Q: What does GGA-PBEsol give for cubic Zr$_{4}$CN$_{3}$ (space group Pm$\bar{3}$m, No. 221)?
A: The E$_{mix}$ (ref. ZrN and ZrC, both Fm$\bar{3}$m) is -26.98 meV atom⁻¹.